DFT results

Calculations on CaMg2BiAs (space group P3m1) with r2SCAN+rVV10 yield a nearest neighbours (Mg–As) of 2.69 Å, a nearest neighbours (Mg–Bi) of 2.83 Å and a nearest neighbours (Ca–As) of 3.14 Å.
With r²SCAN, we obtain for Rh$_2$MnIn (space group Fm$\bar{3}$m, no. 225) a nearest neighbours (Rh–In) of 2.71 Å and a nearest neighbours (Rh–Mn) of 2.71 Å.
Calculations on C$_{18}$H$_{18}$FNO (space group P$\bar{1}$, no. 2) with r2SCAN+rVV10 yield a nearest neighbours (H–N) of 1.01 Å, a nearest neighbours (C–H) of 1.08 Å, a nearest neighbours (C–F) of 1.36 Å, a nearest neighbours (C–C) of 1.38 Å, a nearest neighbours (C–N) of 1.39 Å and a nearest neighbours (C–O) of 1.42 Å.
Calculations on BaCaNiF$_7$ (space group P2$_1$/c, no. 14) with r2SCAN+U yield a nearest neighbours (Ni–F) of 1.78 Å, a nearest neighbours (Ca–F) of 2.19 Å and a nearest neighbours (Ba–F) of 2.57 Å.
With r²SCAN, we obtain for CsCm(SeO4)2 (space group P-3) a nearest neighbours (Se–O) of 1.62 Å, a nearest neighbours (Cm–O) of 2.33 Å and a nearest neighbours (Cs–O) of 3.30 Å.
Calculations on Rb$_3$NdTb$_2$Se$_6$ (space group C2/m, no. 12) with r2SCAN+rVV10 yield a nearest neighbours (Tb–Se) of 2.90 Å, a nearest neighbours (Nd–Se) of 2.96 Å and a nearest neighbours (Rb–Se) of 3.38 Å.
Calculations on CeGa (space group Cmcm, no. 63) with r²SCAN yield a nearest neighbours (Ga–Ga) of 2.59 Å and a nearest neighbours (Ce–Ga) of 3.17 Å.
With r2SCAN+rVV10, we obtain for SrCa2LaTe4 (space group P2/m) a nearest neighbours (Ca–Te) of 3.16 Å, a nearest neighbours (La–Te) of 3.25 Å and a nearest neighbours (Sr–Te) of 3.28 Å.
With r²SCAN, we obtain for La$_3$Ru$_2$Pd (space group P4/mmm, no. 123) a nearest neighbours (La–Ru) of 3.06 Å and a nearest neighbours (La–Pd) of 3.18 Å.
Calculations on SrMgZn2Ga (space group I4mm) with r²SCAN yield a nearest neighbours (Zn–Ga) of 2.56 Å, a nearest neighbours (Mg–Zn) of 2.72 Å and a nearest neighbours (Sr–Zn) of 3.42 Å.
Calculations on TaMnIrZn (space group I$\bar{4}$m2, no. 119) with r²SCAN yield a nearest neighbours (Mn–Zn) of 2.68 Å, a nearest neighbours (Ta–Ir) of 2.68 Å and a nearest neighbours (Ta–Mn) of 2.68 Å.
Calculations on Rb$_2$CrO$_3$ (space group C2/c, no. 15) with r2SCAN+U yield a nearest neighbours (Cr–O) of 1.75 Å and a nearest neighbours (Rb–O) of 2.77 Å.
With r²SCAN, we obtain for Sc5Si3 (space group I4/mcm) a nearest neighbours (Sc–Sc) of 2.72 Å, a nearest neighbours (Si–Si) of 2.72 Å and a nearest neighbours (Sc–Si) of 2.75 Å.
Calculations on CsTlSn$_2$F$_6$ (space group Amm2, no. 38) with r2SCAN+rVV10 yield a nearest neighbours (Sn–F) of 2.04 Å, a nearest neighbours (Tl–F) of 2.75 Å and a nearest neighbours (Cs–F) of 2.90 Å.
Calculations on PdAu$_2$Bi$_4$ (space group C2/m, no. 12) with r2SCAN+rVV10 yield a nearest neighbours (Au–Bi) of 2.83 Å and a nearest neighbours (Pd–Bi) of 2.84 Å.
Calculations on triclinic (NH$_4$)$_2$Mo$_4$O$_{13}$ with r2SCAN+rVV10 yield a nearest neighbours (N–H) of 1.02 Å, a nearest neighbours (Mo–O) of 1.69 Å and a nearest neighbours (H–O) of 1.82 Å.
With r2SCAN+rVV10, we obtain for K$_2$AgYbCl$_6$ (space group R$\bar{3}$m, no. 166) a nearest neighbours (Yb–Cl) of 2.58 Å, a nearest neighbours (Ag–Cl) of 2.64 Å and a nearest neighbours (K–Cl) of 3.50 Å.
Calculations on La2Zn6Ge3 (space group P-62m) with r²SCAN yield a nearest neighbours (Zn–Zn) of 2.49 Å, a nearest neighbours (Zn–Ge) of 2.53 Å and a nearest neighbours (La–Ge) of 3.17 Å.
With r²SCAN, we obtain for ordered PdGe$_{0.5}$Si$_{0.5}$ (space group Pmc2$_1$, no. 26) a nearest neighbours (Pd–Si) of 2.42 Å and a nearest neighbours (Pd–Ge) of 2.49 Å.
With r²SCAN, we obtain for Y$_6$Pt$_2$Se$_3$S (space group C2/m, no. 12) a nearest neighbours (Y–Pt) of 2.79 Å, a nearest neighbours (Y–S) of 2.86 Å and a nearest neighbours (Y–Se) of 2.92 Å.
Calculations on Ba$_2$Pd$_6$AuGe (space group C2/m, no. 12) with r²SCAN yield a nearest neighbours (Pd–Ge) of 2.44 Å, a nearest neighbours (Pd–Au) of 2.72 Å and a nearest neighbours (Ba–Pd) of 3.24 Å.
With r²SCAN, we obtain for LiSc2TaN4 (space group Fmm2) a nearest neighbours (Ta–N) of 2.00 Å, a nearest neighbours (Li–N) of 2.17 Å and a nearest neighbours (Sc–N) of 2.18 Å.
Calculations on (NO2)2(S3O10) (space group Cc) with r2SCAN+rVV10 yield a nearest neighbours (N–O) of 1.11 Å and a nearest neighbours (S–O) of 1.42 Å.
Calculations on BaLaAgTe$_3$ (space group Cmcm, no. 63) with r2SCAN+rVV10 yield a nearest neighbours (Ag–Te) of 2.81 Å, a nearest neighbours (La–Te) of 3.20 Å and a nearest neighbours (Ba–Te) of 3.46 Å.